We ran r²SCAN on Pt4K (R-3m) and found that its shear modulus G is 66 GPa and its Young's modulus of elasticity is 172 GPa.
When AlCo3Si5 (Imm2) is calculated with r²SCAN, the shear modulus G is 60 GPa and the Young's modulus of elasticity is 163 GPa.
When Mn3In2Cl8 (C2/m) is calculated with r2SCAN+rVV10, the shear modulus G is 9 GPa and the Young's modulus of elasticity is 24 GPa.
We ran r²SCAN on RhZrSb (Pnma) and found that its shear modulus G is 64 GPa and its Young's modulus of elasticity is 169 GPa.
When CuNd3SiS7 (P63) is calculated with r²SCAN, the shear modulus G is 38 GPa and the Young's modulus of elasticity is 97 GPa.
We ran r²SCAN on Hf5ZrZn6 (Cmmm) and found that its shear modulus G is 54 GPa and its Young's modulus of elasticity is 142 GPa.
We ran r²SCAN on NbNi4IrCuTe2 (C2/m) and found that its shear modulus G is 54 GPa and its Young's modulus of elasticity is 140 GPa.
We ran r2SCAN+U on MnMg2GeO6 (R-3) and found that its shear modulus G is 106 GPa and its Young's modulus of elasticity is 266 GPa.
We ran r2SCAN+rVV10 on Bi2ZnO4 (P21/c) and found that its shear modulus G is 24 GPa and its Young's modulus of elasticity is 63 GPa.
When Ca14NaB5N15 (P4/m) is calculated with r²SCAN, the shear modulus G is 28 GPa and the Young's modulus of elasticity is 75 GPa.
When Sr3SnO4(O2) (P21/c) is calculated with r²SCAN, the shear modulus G is 47 GPa and the Young's modulus of elasticity is 123 GPa.
We ran r²SCAN on Y3Li3Te2O12 (Ia-3d) and found that its shear modulus G is 78 GPa and its Young's modulus of elasticity is 195 GPa.
We ran r²SCAN on TaNi5Be2 (Cmmm) and found that its shear modulus G is 66 GPa and its Young's modulus of elasticity is 178 GPa.
We ran r2SCAN+U on NiYSb2 (P4/nmm) and found that its shear modulus G is 33 GPa and its Young's modulus of elasticity is 87 GPa.
When Cu6Cs2P5 (I4/mmm) is calculated with r²SCAN, the shear modulus G is 26 GPa and the Young's modulus of elasticity is 66 GPa.
We ran r²SCAN on EuKF4 (Pnma) and found that its shear modulus G is 32 GPa and its Young's modulus of elasticity is 83 GPa.
We ran r²SCAN on PtZr (P63/mmc) and found that its shear modulus G is 40 GPa and its Young's modulus of elasticity is 111 GPa.
We ran r²SCAN on KAlO4Te (Cmc21) and found that its shear modulus G is 17 GPa and its Young's modulus of elasticity is 42 GPa.
When V4Ti5C6 (P21/m) is calculated with r²SCAN, the shear modulus G is 130 GPa and the Young's modulus of elasticity is 318 GPa.
When Be3N2 (P63/mmc) is calculated with r2SCAN+rVV10, the shear modulus G is 190 GPa and the Young's modulus of elasticity is 445 GPa.
We ran r²SCAN on Mg13TeS12 (C2/m) and found that its shear modulus G is 53 GPa and its Young's modulus of elasticity is 128 GPa.
When Ag6As4O13F (Cm) is calculated with r²SCAN, the shear modulus G is 12 GPa and the Young's modulus of elasticity is 32 GPa.
When Co4YB (P6/mmm) is calculated with r²SCAN, the shear modulus G is 77 GPa and the Young's modulus of elasticity is 200 GPa.
When UCaO4 (R-3m) is calculated with r²SCAN, the shear modulus G is 67 GPa and the Young's modulus of elasticity is 175 GPa.
When Ta2BaRb2O7 (I4/mmm) is calculated with r²SCAN, the shear modulus G is 52 GPa and the Young's modulus of elasticity is 133 GPa.
When Ir2LiO4 (P2/m) is calculated with r²SCAN, the shear modulus G is 37 GPa and the Young's modulus of elasticity is 97 GPa.
When TiPt2Cd (Pmmn) is calculated with r²SCAN, the shear modulus G is 59 GPa and the Young's modulus of elasticity is 161 GPa.
We ran r2SCAN+rVV10 on Si4O7Te (Cm) and found that its shear modulus G is 22 GPa and its Young's modulus of elasticity is 50 GPa.
When Sc4KO6 (P21/m) is calculated with r²SCAN, the shear modulus G is 35 GPa and the Young's modulus of elasticity is 91 GPa.
We ran r2SCAN+rVV10 on Ga7Se10 (R32) and found that its shear modulus G is 21 GPa and its Young's modulus of elasticity is 52 GPa.
When VNiAgO4 (R-3) is calculated with r2SCAN+rVV10, the shear modulus G is 25 GPa and the Young's modulus of elasticity is 69 GPa.
We ran r2SCAN+rVV10 on In2MgTe4 (P-42c) and found that its shear modulus G is 14 GPa and its Young's modulus of elasticity is 36 GPa.